Task: estimate the r2SCAN+rVV10 result for the (061) facet of Mg<sub>3</sub>In<sub>4</sub> intermetallic in Cmmm.
Answer: surface energy σ 0.66 J/m^2

Q: What does optB86b-vdW give for the (110) facet of PbBi intermetallic in Cmcm?
A: The surface energy σ is 0.45 J/m^2.

Q: What does DFT (r2SCAN) give for the (110) facet of KNaLa<sub>2</sub>TiVO<sub>8</sub> in P4mm?
A: The surface energy σ is 0.97 J/m^2.

Q: What does DFT (r2SCAN) give for the (10-14) facet of cesium erbium sulfide CsErS<sub>2</sub> in R-3m?
A: The surface energy σ is 0.35 J/m^2.

Q: What does DFT (r2SCAN) give for the (001) surface of YbGa7Al7SiAs16 in C2?
A: The surface energy σ is 0.70 J/m^2.

Task: estimate the DFT (r2SCAN) result for the (221) facet of lutetium iron phosphide LuFe<sub>4</sub>P<sub>2</sub> in P4<sub>2</sub>/mnm.
Answer: surface energy σ 1.68 J/m^2

Q: What does DFT (r2SCAN) give for the (2-1-13) facet of Sn<sub>2</sub>NbVB<sub>4</sub>O<sub>6</sub>N<sub>4</sub> in P312?
A: The surface energy σ is 1.25 J/m^2.

Task: estimate the r2SCAN+rVV10 result for the (2-1-13) surface of HgCd5Te6 in P31m.
Answer: surface energy σ 0.44 J/m^2

Task: estimate the DFT (r2SCAN) result for the (001) facet of scandium hafnium antimonide ScHfSb in I4/mmm.
Answer: surface energy σ 0.86 J/m^2

Task: estimate the r2SCAN+rVV10 result for the (100) facet of magnesium tin telluride Mg<sub>22</sub>SnTe<sub>24</sub> in P1.
Answer: surface energy σ 0.42 J/m^2

Task: estimate the r2SCAN+rVV10 result for the (010) facet of Si<sub>7</sub>C<sub>7</sub>H<sub>4</sub> in Amm2.
Answer: surface energy σ 0.17 J/m^2

Q: What does r2SCAN+rVV10 give for the (103) facet of CuInSi<sub>2</sub>P<sub>4</sub> in I-42m?
A: The surface energy σ is 1.05 J/m^2.

Q: What does DFT (r2SCAN) give for the (11-2) facet of SrNdAlGeO<sub>6</sub> in C2/c?
A: The surface energy σ is 1.51 J/m^2.

Task: estimate the r2SCAN+rVV10 result for the (001) facet of aluminum tantalate in C2/m.
Answer: surface energy σ 1.11 J/m^2

Q: What does DFT (r2SCAN) give for the (100) facet of tantalum tungsten boride Ta<sub>2</sub>WB<sub>2</sub> in P4/mbm?
A: The surface energy σ is 3.93 J/m^2.

Task: estimate the r2SCAN+rVV10 result for the (10-17) facet of SrCaSeS in R3m.
Answer: surface energy σ 0.84 J/m^2

Q: What does DFT (r2SCAN) give for the (110) surface of Sr2HfSi8O20 in I422 (remark: may be polar)?
A: The surface energy σ is 1.79 J/m^2.

Task: estimate the DFT (r2SCAN) result for the (311) facet of η-Mo<sub>6</sub>Ni<sub>6</sub>C (non-spin-polarized).
Answer: surface energy σ 2.96 J/m^2

Task: estimate the r2SCAN+rVV10 result for the (101) surface of VGaAl2 in I4/mmm.
Answer: surface energy σ 2.03 J/m^2

Q: What does DFT (r2SCAN) give for the (131) facet of aluminum tungsten oxide Al<sub>2</sub>WO<sub>6</sub> in Pbcn?
A: The surface energy σ is 1.25 J/m^2.

Q: What does DFT (r2SCAN) give for the (11-20) facet of LuMo(PO<sub>4</sub>)<sub>3</sub> in R3c?
A: The surface energy σ is 0.71 J/m^2.

Task: estimate the DFT (r2SCAN) result for the (001) facet of Nb<sub>5</sub>B<sub>2</sub>HSe in I4/mcm.
Answer: surface energy σ 1.36 J/m^2

Task: estimate the DFT (r2SCAN) result for the (100) facet of niobium nitride Nb<sub>3</sub>N<sub>5</sub> in Cmcm.
Answer: surface energy σ 1.23 J/m^2

Q: What does DFT (r2SCAN) give for the (10-1) facet of lanthanum yttrium oxide in C2?
A: The surface energy σ is 1.43 J/m^2.